DFT results

PBEsol+SOC predicts that MnHgCl2 (C2/m) has a net magnetic moment of 0.00 μB per atom.

r2SCAN+rVV10 gives Ti₃Te₄ (R3̄m) a density of states within about 0.2 eV of the Fermi level of 0.678 states/eV per atom, a spin polarisation near the Fermi level of 84.35 % and a largest spin moment on one atom of 1.552 μB.